Relaxed structures from a DFT study of RuO2 (P42/mnm); rutile-type structure, in shear on (010) along [001]

They can include metastable forms, forms that only their symmetry keeps from distorting, and reference structures, such as a clean host or a free molecule. Many lattices were held, and may come from another functional.

The crystal (RuO2), relaxed in r2SCAN with its shear strain held at 1.4% and its other strains free:
{"group": "P2_1/c", "cell": {"a": 3.107, "b": 4.479, "c": 5.417, "beta": 124.2}, "sites": [["O", "4e", 0.3076, 0.6947, 0.3053], ["Ru", "2a", 0, 0, 0]]}

The crystal (RuO2), relaxed in r2SCAN with its shear strain held at 3.5% and its other strains free:
{"group": "P2_1/c", "cell": {"a": 3.106, "b": 4.477, "c": 5.367, "beta": 123.34}, "sites": [["O", "4e", 0.189, 0.1948, 0.1947], ["Ru", "2b", 0.5, 0, 0]]}

The crystal (RuO2), relaxed in r2SCAN with its shear strain held at 7% and its other strains free:
{"group": "P2_1/c", "cell": {"a": 3.103, "b": 4.471, "c": 5.29, "beta": 121.81}, "sites": [["O", "4e", 0.3164, 0.695, 0.3051], ["Ru", "2a", 0, 0, 0]]}

The crystal (RuO2), relaxed in r2SCAN with its shear strain held at 10.5% and its other strains free:
{"group": "P2_1/c", "cell": {"a": 3.096, "b": 4.46, "c": 5.224, "beta": 120.18}, "sites": [["O", "4e", 0.3217, 0.6955, 0.3048], ["Ru", "2a", 0, 0, 0]]}

The crystal (RuO2), relaxed in r2SCAN with its shear strain held at 14% and its other strains free:
{"group": "P2_1/c", "cell": {"a": 3.088, "b": 4.445, "c": 5.166, "beta": 118.45}, "sites": [["O", "4e", 0.3266, 0.6963, 0.3045], ["Ru", "2a", 0, 0, 0]]}

The crystal (RuO2), relaxed in r2SCAN with its shear strain held at 17.5% and its other strains free:
{"group": "P2_1/c", "cell": {"a": 3.077, "b": 4.434, "c": 5.117, "beta": 116.63}, "sites": [["O", "4e", 0.3309, 0.6974, 0.3042], ["Ru", "2a", 0, 0, 0]]}

The crystal (RuO2), relaxed in r2SCAN with its shear strain held at 21% and its other strains free:
{"group": "P2_1/c", "cell": {"a": 3.064, "b": 4.424, "c": 5.078, "beta": 114.72}, "sites": [["O", "4e", 0.3347, 0.6986, 0.3035], ["Ru", "2a", 0, 0, 0]]}

The crystal (RuO2), relaxed in r2SCAN with its shear strain held at 24.5% and its other strains free:
{"group": "P2_1/c", "cell": {"a": 3.046, "b": 4.425, "c": 5.047, "beta": 112.72}, "sites": [["O", "4e", 0.337, 0.6992, 0.302], ["Ru", "2a", 0, 0, 0]]}

The crystal (RuO2), relaxed in r2SCAN with its shear strain held at 28% and its other strains free:
{"group": "P2_1/c", "cell": {"a": 2.737, "b": 4.704, "c": 4.967, "beta": 107.37}, "sites": [["O", "4e", 0.3075, 0.6688, 0.2434], ["Ru", "2a", 0, 0, 0]]}

The crystal (RuO2), relaxed in r2SCAN with its shear strain held at 26.25% and its other strains free:
{"group": "P2_1/c", "cell": {"a": 3.033, "b": 4.433, "c": 5.035, "beta": 111.65}, "sites": [["O", "4e", 0.3372, 0.6989, 0.3002], ["Ru", "2a", 0, 0, 0]]}

The crystal (RuO2), relaxed in r2SCAN with its shear strain held at 27.56% and its other strains free:
{"group": "P2_1/c", "cell": {"a": 2.743, "b": 4.704, "c": 4.971, "beta": 107.66}, "sites": [["O", "4e", 0.3062, 0.6696, 0.2443], ["Ru", "2a", 0, 0, 0]]}

The crystal (RuO2), relaxed in r2SCAN with its shear strain held at 27.12% and its other strains free:
{"group": "P2_1/c", "cell": {"a": 3.011, "b": 4.459, "c": 5.027, "beta": 110.94}, "sites": [["O", "4e", 0.335, 0.6973, 0.296], ["Ru", "2a", 0, 0, 0]]}

The crystal (RuO2), relaxed in PBEsol with its shear strain held at 1.4% and its other strains free:
{"group": "P2_1/c", "cell": {"a": 3.093, "b": 4.465, "c": 5.398, "beta": 124.16}, "sites": [["O", "4e", 0.3086, 0.694, 0.3061], ["Ru", "2a", 0, 0, 0]]}

The crystal (RuO2), relaxed in PBEsol with its shear strain held at 3.5% and its other strains free:
{"group": "P2_1/c", "cell": {"a": 3.092, "b": 4.464, "c": 5.348, "beta": 123.3}, "sites": [["O", "4e", 0.3123, 0.694, 0.3061], ["Ru", "2a", 0, 0, 0]]}

The crystal (RuO2), relaxed in PBEsol with its shear strain held at 7% and its other strains free:
{"group": "P2_1/c", "cell": {"a": 3.089, "b": 4.456, "c": 5.271, "beta": 121.78}, "sites": [["O", "4e", 0.1817, 0.1943, 0.1941], ["Ru", "2b", 0.5, 0, 0]]}

The crystal (RuO2), relaxed in PBEsol with its shear strain held at 10.5% and its other strains free:
{"group": "P2_1/c", "cell": {"a": 3.084, "b": 4.442, "c": 5.206, "beta": 120.15}, "sites": [["O", "4e", 0.3242, 0.6951, 0.306], ["Ru", "2a", 0, 0, 0]]}

The crystal (RuO2), relaxed in PBEsol with its shear strain held at 14% and its other strains free:
{"group": "P2_1/c", "cell": {"a": 3.076, "b": 4.425, "c": 5.148, "beta": 118.43}, "sites": [["O", "4e", 0.3302, 0.6963, 0.3061], ["Ru", "2a", 0, 0, 0]]}

The crystal (RuO2), relaxed in PBEsol with its shear strain held at 17.5% and its other strains free:
{"group": "P2_1/c", "cell": {"a": 3.066, "b": 4.412, "c": 5.096, "beta": 116.63}, "sites": [["O", "4e", 0.3354, 0.6979, 0.3062], ["Ru", "2a", 0, 0, 0]]}

The crystal (RuO2), relaxed in PBEsol with its shear strain held at 21% and its other strains free:
{"group": "P2_1/c", "cell": {"a": 3.054, "b": 4.407, "c": 5.049, "beta": 114.78}, "sites": [["O", "4e", 0.3394, 0.6989, 0.3053], ["Ru", "2a", 0, 0, 0]]}

The crystal (RuO2), relaxed in PBEsol with its shear strain held at 24.5% and its other strains free:
{"group": "P2_1/c", "cell": {"a": 3.037, "b": 4.408, "c": 5.01, "beta": 112.81}, "sites": [["O", "4e", 0.3423, 0.6993, 0.3033], ["Ru", "2a", 0, 0, 0]]}

The crystal (RuO2), relaxed in PBEsol with its shear strain held at 28% and its other strains free:
{"group": "P2_1/c", "cell": {"a": 2.711, "b": 4.692, "c": 4.934, "beta": 107.21}, "sites": [["O", "4e", 0.1916, 0.1671, 0.2607], ["Ru", "2b", 0.5, 0, 0]]}

The crystal (RuO2), relaxed in PBEsol with its shear strain held at 25.48% and its other strains free:
{"group": "P2_1/c", "cell": {"a": 3.028, "b": 4.415, "c": 5.001, "beta": 112.21}, "sites": [["O", "4e", 0.3424, 0.6989, 0.3019], ["Ru", "2a", 0, 0, 0]]}

The crystal (RuO2), relaxed in PBEsol with its shear strain held at 26.74% and its other strains free:
{"group": "P2_1/c", "cell": {"a": 2.715, "b": 4.698, "c": 4.945, "beta": 107.92}, "sites": [["O", "4e", 0.3064, 0.6682, 0.241], ["Ru", "2a", 0, 0, 0]]}

The crystal (RuO2), relaxed in PBEsol with its shear strain held at 26.11% and its other strains free:
{"group": "P2_1/c", "cell": {"a": 3.01, "b": 4.432, "c": 4.999, "beta": 111.64}, "sites": [["O", "4e", 0.341, 0.6989, 0.2994], ["Ru", "2a", 0, 0, 0]]}

The crystal (RuO2), relaxed in RPBE with its shear strain held at 1.4% and its other strains free:
{"group": "P2_1/c", "cell": {"a": 3.134, "b": 4.561, "c": 5.499, "beta": 123.94}, "sites": [["O", "4e", 0.3075, 0.6946, 0.3054], ["Ru", "2a", 0, 0, 0]]}

The crystal (RuO2), relaxed in RPBE with its shear strain held at 3.5% and its other strains free:
{"group": "P2_1/c", "cell": {"a": 3.133, "b": 4.56, "c": 5.448, "beta": 123.07}, "sites": [["O", "4e", 0.3106, 0.6946, 0.3054], ["Ru", "2a", 0, 0, 0]]}

The crystal (RuO2), relaxed in RPBE with its shear strain held at 7% and its other strains free:
{"group": "P2_1/c", "cell": {"a": 3.129, "b": 4.555, "c": 5.37, "beta": 121.55}, "sites": [["O", "4e", 0.3156, 0.6948, 0.3051], ["Ru", "2a", 0, 0, 0]]}

The crystal (RuO2), relaxed in RPBE with its shear strain held at 10.5% and its other strains free:
{"group": "P2_1/c", "cell": {"a": 3.123, "b": 4.547, "c": 5.302, "beta": 119.92}, "sites": [["O", "4e", 0.32, 0.695, 0.3046], ["Ru", "2a", 0, 0, 0]]}

The crystal (RuO2), relaxed in RPBE with its shear strain held at 14% and its other strains free:
{"group": "P2_1/c", "cell": {"a": 3.116, "b": 4.537, "c": 5.244, "beta": 118.19}, "sites": [["O", "4e", 0.3242, 0.6953, 0.3041], ["Ru", "2a", 0, 0, 0]]}

The crystal (RuO2), relaxed in RPBE with its shear strain held at 17.5% and its other strains free:
{"group": "P2_1/c", "cell": {"a": 3.105, "b": 4.533, "c": 5.194, "beta": 116.36}, "sites": [["O", "4e", 0.3275, 0.6958, 0.3033], ["Ru", "2a", 0, 0, 0]]}

The crystal (RuO2), relaxed in RPBE with its shear strain held at 21% and its other strains free:
{"group": "P2_1/c", "cell": {"a": 3.091, "b": 4.531, "c": 5.156, "beta": 114.44}, "sites": [["O", "4e", 0.3302, 0.6962, 0.3021], ["Ru", "2a", 0, 0, 0]]}

The crystal (RuO2), relaxed in RPBE with its shear strain held at 28% and its other strains free:
{"group": "P2_1/c", "cell": {"a": 2.802, "b": 4.776, "c": 5.103, "beta": 107.39}, "sites": [["O", "4e", 0.3087, 0.6812, 0.2578], ["Ru", "2a", 0, 0, 0]]}

The crystal (RuO2), relaxed in RPBE with its shear strain held at 31.5% and its other strains free:
{"group": "P2_1/c", "cell": {"a": 2.787, "b": 4.782, "c": 5.061, "beta": 105.47}, "sites": [["O", "4e", 0.1904, 0.6766, 0.2495], ["Ru", "2d", 0.5, 0, 0.5]]}

The crystal (RuO2), relaxed in RPBE with its shear strain held at 26.25% and its other strains free:
{"group": "P2_1/c", "cell": {"a": 2.813, "b": 4.772, "c": 5.122, "beta": 108.39}, "sites": [["O", "4e", 0.307, 0.6844, 0.2614], ["Ru", "2a", 0, 0, 0]]}

The crystal (RuO2), relaxed in RPBE with its shear strain held at 25.38% and its other strains free:
{"group": "P2_1/c", "cell": {"a": 2.818, "b": 4.771, "c": 5.136, "beta": 108.86}, "sites": [["O", "4e", 0.3067, 0.6859, 0.2633], ["Ru", "2a", 0, 0, 0]]}

The crystal (RuO2), relaxed in RPBE with its shear strain held at 24.94% and its other strains free:
{"group": "P2_1/c", "cell": {"a": 3.046, "b": 4.566, "c": 5.129, "beta": 111.84}, "sites": [["O", "4e", 0.3288, 0.6965, 0.2966], ["Ru", "2a", 0, 0, 0]]}

The crystal (RuO2), relaxed in RPBE with its shear strain held at 24.94% and its other strains free:
{"group": "P2_1/c", "cell": {"a": 2.823, "b": 4.767, "c": 5.136, "beta": 109.16}, "sites": [["O", "4e", 0.3064, 0.6857, 0.2639], ["Ru", "2a", 0, 0, 0]]}

The crystal (RuO2), relaxed in RPBE with its shear strain held at 24.5% and its other strains free:
{"group": "P2_1/c", "cell": {"a": 3.052, "b": 4.561, "c": 5.131, "beta": 112.15}, "sites": [["O", "4e", 0.3292, 0.6967, 0.2975], ["Ru", "2a", 0, 0, 0]]}
